Q: What does r2SCAN meta-GGA give for CsCo2TaSe6 (P-31m)?
A: The heat of formation is -0.71 eV per atom.

Task: estimate the r2SCAN meta-GGA result for rhombohedral AgBe2AlS4 (R3m).
Answer: heat of formation -1.00 eV per atom

Q: What does r2SCAN+rVV10 give for trigonal RbAu3Te2 (P-3m1)?
A: The heat of formation is -0.34 eV per atom.

Q: What does DFT (PBE) give for orthorhombic CaYPd (Pnma)?
A: The heat of formation is -0.58 eV per atom.